DFT results

When V4MoFe (P4/mmm) is calculated with r2SCAN, the interband ε2 (0.5 eV) is 104, the interband ε2 (0.75 eV) is 66, the interband ε2 (1 eV) is 58, the interband ε2 (1.25 eV) is 45, the interband ε2 (1.5 eV) is 38 and the interband ε2 (2 eV) is 29.
We ran r2SCAN on Hf2TaIn (P4/mmm) and found that its interband ε2 (3 eV) is 21 and its interband ε2 (5 eV) is 11.